Calculated properties

We ran HSE06 on interstitial H near the interface of Al2O3 on cation-terminated In0.5Ga0.5As(001) (0.6 Å into the amorphous Al2O3 from interface 1, the upper cation-terminated (001) face of In0.5Ga0.5As against Al2O3, bonded to 1 O at charge +1, bonded to 1 O at charge -1) (remark: one site in one model; the H stays a proton, with its electrons on the stack's own atoms; this method missed its lab check) and found that its one third of the trace of the 115In hyperfine tensor A, atom with the most spin, charge state 0 is 7798.8 MHz. We ran HSE06 on the arsenic vacancy near the interface between HfO2 and In-terminated InAs(001) (IF 1, upper cation-terminated (001) InAs face against HfO2, depth 5.0 Å in InAs, NN: 4 In) (remark: one site in one model; this method missed its lab check) and found that its one third of the trace of the 115In hyperfine tensor A, atom with the most spin, charge state +2 is 2205.8 MHz.